DFT results

- scacchite (MnCl2) [R-3m], sheet, 3 layers: HSEsol (remark: not the ground state) CBM depth below vacuum 3.38 eV
- TaNb3N4 [P-6m2]: LAK near-Fermi-level density of states (DOS, window half-width ≈ 0.4 eV) 0.070 states/eV per atom
- ordered W0.5Mo0.5GeSi [Amm2, No. 38]: PET-OMAD-S (machine-learned potential) (remark: without LO-TO splitting) highest Γ-point phonon frequency 362 cm-1
- NbW2MoSe8 [Pmm2, No. 25], Sb_Se (next to 2 Nb and 1 W), 6.25% Sb: GFN1-xTB (tight binding) (remark: doubtful: the average over energy may be far from the value at the Fermi level itself, and can even change the other way) near-Fermi-level density of states (DOS, window half-width ≈ 0.4 eV) 0.342 states/eV per atom
- ordered Sb0.5As1.5In [P-6m2, No. 187], Sb_As⁰ (next to 3 In and 3 Sb), 24-atom cell, from the pure elements: MACE-MPA-0 (machine-learned potential) E_f 0.06 eV
- Pt2Al3 [P-3m1, No. 164], Pt_i⁰, 30-atom cell: LAK (remark: doubtful) near-Fermi-level density of states (DOS, window half-width ≈ 0.4 eV) 0.176 states/eV per atom
- CrB-type zirconium monosilicide(110) slab, 10.5 Å film: PBE (remark: doubtful: it includes the strain energy of another functional's geometry) E_surf 2.43 J m-2
- Mo2S3Se [Pm]: LDA computed smallest direct gap 1.510 eV
- rock-salt CsH [Fm-3m]: PBEsol maximum phonon frequency at Γ (simulation cell) 488.9 cm-1
- MgPb2SSe2 [P-3m1, No. 164]: HSE06@PBE computed maximum bandgap in the neighbourhood of the Fermi energy 0.904 eV, computed HOMO-LUMO energy gap ΔEHL 0.904 eV
- CdSiCS [P3m1, No. 156]: HSE06 computed band gap Eg 1.51 eV
- Sc2S2Se [I-4m2, No. 119]: LDA computed band gap Eg 0.28 eV